DFT results

Formula & Symmetry & System & Method & Remark & Result \\
\hline
rock-salt CaO & Fm-3m & +1.6% uniaxial strain along [110] & PET-OMat-S (machine-learned potential) & - & total energy per atom referenced to zero strain 1.948 meV/atom; uniaxial normal stress (compression negative) 2.773 GPa \\
Sn$_{5}$GeSi$_{4}$C$_{2}$ & Cm, No. 8 & (001) in-plane biaxial strain of +2% & PBEsol & - & total energy per atom referenced to zero strain 9.218 meV/atom; average in-plane stress (tensile positive) 3.314 GPa \\
LiNbO3-type magnesium titanium trioxide & - & uniaxial [11$\bar{2}$0] strain of +2% & r2SCAN & - & total energy per atom referenced to zero strain 3.263 meV/atom; uniaxial normal stress (compression negative) 5.167 GPa \\
A15 Nb3Ge & Pm-3n & -1.5% uniaxial strain along [110] & r2SCAN & doubtful & total energy per atom referenced to zero strain -1.054 meV/atom \\